CoIrW2 (Pmmm, No. 47) was studied in PBEsol, where its volume equals 13.8 Å3/atom.

Within HSE12s, GeC (R-3m) is found to have a calculated energy gap of 1.11 eV.

Ga2MgSe2Te2 (C2, No. 5) (+2% biaxial strain in the (100) plane) was studied in BEEF-vdW, where its volume equals 30.9 Å3/atom.

NaK2As (F-43m, No. 216) was studied in mTASK, where its electron band mass equals 0.32 m_0.

NiRbSbF6 (P3, No. 143) was studied in HSE06, where its E_f equals -2.50 eV atom⁻¹.

AgPtBa6 (Amm2, No. 38) (on the lattice of Ca6PtAg) was studied in r2SCAN (remark: without LO-TO splitting), where its highest Γ-point phonon frequency equals 116 cm-1.

Within evGW0@r²SCAN, KLaSn2O6 (Imm2) is found to have a calculated energy gap of 3.88 eV.

Al4InN3As2 (R3m, No. 160) was studied in MACE-MPA-0 (machine-learned potential), where its elastic constant C44 equals 34.97 GPa, its polycrystalline Poisson's ratio ν (Hill average) equals 0.350, its Vickers hardness (empirical model) equals 5.402 GPa, its polycrystalline longitudinal sound velocity equals 5.983 km s⁻¹, its polycrystalline shear wave velocity equals 2.874 km s⁻¹ and its Θ_D (elastic) equals 382.6 K.

Within PBEsol, Al2CuAgSe4 (I-4, No. 82) (remark: doubtful) is found to have a static dielectric constant ε_0 of 10.0.

Within HSE06, IrNiCuAl3 (P4mm) is found to have a density of states within about 0.2 eV of the Fermi energy of 0.137 states/eV per atom.

Within PBEsol, Al4NP2Bi (P-4m2, No. 115) is found to have a volume of 19.4 Å3/atom.

AlZnNi (P4_2/mmc, No. 131) (on the lattice of NiZnGa) was studied in TM, where its density of states within about 0.2 eV of the Fermi energy equals 0.375 states/eV per atom and its largest atomic spin magnetic moment equals 0.000 μB.

Within rVV10, HfSe2Cl2 (P-1, No. 2) is found to have an E_f of -1.36 eV atom⁻¹.

BiYO4 (C2/c, No. 15) was studied in PBEsol, where its bulk modulus K equals 136 GPa.

ordered LiTlS0.5Te1.5 (C2, No. 5) was studied in MACE-MPA-0 (machine-learned potential), where its bulk modulus K equals 24 GPa.

Within PBEsol, AlFrS2 (C2/c, No. 15) is found to have an electron band mass of 0.28 m_0.

Within DD-RSH-CAM, Sb4O2S2TeSe (Cm, No. 8) (-2% uniaxial strain along [010]) is found to have a calculated energy gap of 1.11 eV.

Within PBEsol, BiLu2PO6 (R3m, No. 160) is found to have a polycrystalline shear modulus in the Voigt-Reuss-Hill approximation of 21.52 GPa, an E_VRH of 59.13 GPa, a polycrystalline Poisson's ratio ν (Hill average) of 0.373, a polycrystalline longitudinal sound velocity of 3.915 km s⁻¹, a polycrystalline shear wave velocity of 1.760 km s⁻¹ and a Θ_D (elastic) of 232.7 K.

Within r2SCAN, ZrRu2Si (Fm-3m) is found to have a polycrystalline Poisson's ratio ν (Hill average) of 0.295, a polycrystalline longitudinal sound velocity of 6.544 km s⁻¹, a polycrystalline shear wave velocity of 3.531 km s⁻¹ and a Θ_D (elastic) of 478.4 K.

Within MS-B86bl, PtIrNi2Al4 (Pmm2) (remark: doubtful: the k-mesh, or the interpolation on it, may be too coarse) is found to have a density of states within about 0.2 eV of the Fermi energy of 0.335 states/eV per atom.

Within r2SCAN, Zn4PbSeTe4 (R3m, No. 160) (remark: without LO-TO splitting) is found to have a highest Γ-point phonon frequency of 204 cm-1.

Al2TaW (Cmmm, No. 65) was studied in PBEsol, where its volume equals 15.7 Å3/atom.

WBi2O6 (Aea2, No. 41) (-1.5% uniaxial strain along [010]) was studied in r²SCAN+SOC, where its calculated smallest direct gap equals 2.481 eV.

Within PET-MAD-S 1.6 (machine-learned potential), ordered Mg0.5Cd0.5S0.5Te0.5 (R3m, No. 160) is found to have an E_f of -1.00 eV atom⁻¹.

Within r2SCAN, SnIn4O8 (C2/m, No. 12) (-2.4% uniaxial strain along [001], other dimensions held) is found to have a static dielectric constant ε_0 of 10.2.

Within r2SCAN, ZnPbS2 (Pmn2_1, No. 31) (at 1 GPa) (remark: without LO-TO splitting) is found to have a highest Γ-point phonon frequency of 349 cm-1.

Within PBEsol, BaRh2As2 (I4/mmm) (on the lattice of BaRh2P2) (remark: without LO-TO splitting) is found to have a highest Γ-point phonon frequency of 288 cm-1.

ordered Cd0.6Hg0.4Te (Imm2, No. 44) was studied in r²SCAN+D3(BJ)-ATM, where its directionally averaged hole effective mass (harmonic mean) equals 0.123 m_0.

Sn2ZrS3Se3 (P3m1, No. 156) (+0.75% uniaxial strain along [11-20]) was studied in r²SCAN+D3(BJ), where its energy relative to the unstrained structure equals 0.485 meV/atom and its uniaxial stress (tension positive) equals 0.843 GPa.

Zn2CdS2Se (Imm2, No. 44) was studied in Stillinger-Weber (force field), where its frequency of the highest optical mode at Γ in the computed cell equals 449.3 cm-1.

ordered SrHf0.5Zr0.5P2 (P2/m, No. 10) was studied in r2SCAN, where its bulk modulus K equals 82 GPa.

Within HSE12s, Sc2HfIr2 (P-3m1) (+2.25% uniaxial strain along [11-20]) is found to have a volume of 19.8 Å3/atom.